Simulation summary

monoclinic HgZn2(SeH)Se2Cl (P2_1/m, #11) was studied in HSE06+D3, where its volume per atom equals 23 Å^3/atom.

Within r²SCAN+U, cubic Cu3CdO4 (Pm-3n, #223) is found to have a volume per atom of 11 Å^3/atom.

monoclinic HfNb2Te9 (P2_1/m, #11) was studied in optB86b-vdW, where its volume per atom equals 28 Å^3/atom.

Hf2N2Te (P21/m) was studied in r²SCAN+rVV10, where its volume per atom equals 18 Å^3/atom.

Within PBE0, monoclinic Na2DyReO6 (P2_1/c, #14) is found to have a volume per atom of 13 Å^3/atom.

rhombohedral CsScTe2 (R-3m, #166) was studied in r2SCAN, where its volume per atom equals 36 Å^3/atom.

triclinic GdAg14Cd6GaSn6Te14Se14 (P1, #1) was studied in r²SCAN+rVV10, where its volume per atom equals 30 Å^3/atom.

Pb12Ti11MoO35F (P4mm) was studied in r2SCAN, where its volume per atom equals 13 Å^3/atom.

monoclinic TlCd2O2(BO3) (P2/m, #10) was studied in r2SCAN, where its volume per atom equals 13 Å^3/atom.

Within PBEsol, orthorhombic Au2CuAl (Pmm2, #25) is found to have a volume per atom of 15 Å^3/atom.

orthorhombic BaLa9Ge2S8 (Pmma, #51) was studied in r2SCAN, where its volume per atom equals 27 Å^3/atom.

monoclinic Ta5Ru6Sn (P2/m, #10) was studied in r2SCAN, where its volume per atom equals 16 Å^3/atom.

Within r2SCAN, tetragonal Lu5Co4Ge10 (P4/mbm, #127) is found to have a volume per atom of 17 Å^3/atom.

orthorhombic Cs2Ta2W9S22 (Amm2, #38) was studied in optB88-vdW, where its volume per atom equals 25 Å^3/atom.

Within r2SCAN, rhombohedral InAlO3 (R3c, #161) is found to have a volume per atom of 10 Å^3/atom.

Within r²SCAN0, orthorhombic Sr2ZrO4 (Pbca, #61) is found to have a volume per atom of 15 Å^3/atom.

Within r²SCAN+rVV10, ZnAl2GeAs4 (I-4) is found to have a volume per atom of 22 Å^3/atom.

Within PBEsol, rhombohedral PbZn6Pd7F42 (R-3, #148) is found to have a volume per atom of 13 Å^3/atom.

Within r²SCAN+rVV10, cubic Li3IrPd4Cd4In4 (P-43m, #215) is found to have a volume per atom of 17 Å^3/atom.

tetragonal ordered K0.4Na0.6 (P4_2/mnm, #136) was studied in r2SCAN, where its volume per atom equals 52 Å^3/atom.

hexagonal W2B3 (P6_3/mmc, #194) was studied in r2SCAN, where its volume per atom equals 10 Å^3/atom.

Within r2SCAN, tetragonal Zr2GeSiSbTe (P-4m2, #115) is found to have a volume per atom of 22 Å^3/atom.

Within r2SCAN, ThCu2Zn3 (P6/mmm) is found to have a volume per atom of 16 Å^3/atom.

Within r2SCAN, Mg4Hf2C (P-3m1) is found to have a volume per atom of 20 Å^3/atom.

triclinic Pr2Si2S7 (P-1, #2) was studied in r2SCAN, where its volume per atom equals 23 Å^3/atom.

rhombohedral NH4Cu3W2S8 (R3m, #160) was studied in HSE06+D3, where its volume per atom equals 22 Å^3/atom.

Within r2SCAN, tetragonal Zr3Ni2Zn (P4/mmm, #123) is found to have a volume per atom of 17 Å^3/atom.

Within r2SCAN, Nb2O3 (P-1) is found to have a volume per atom of 12 Å^3/atom.

orthorhombic AgCO3 (Cmcm, #63) was studied in r2SCAN, where its volume per atom equals 14 Å^3/atom.

monoclinic KNaGa2O4 (C2, #5) was studied in HSE06, where its volume per atom equals 14 Å^3/atom.

Mn23O42(AsO4)2 (R-3) was studied in r²SCAN+U+rVV10, where its volume per atom equals 12 Å^3/atom.

Within r²SCAN+U, monoclinic Tl2V2O7 (P2_1/c, #14) is found to have a volume per atom of 17 Å^3/atom.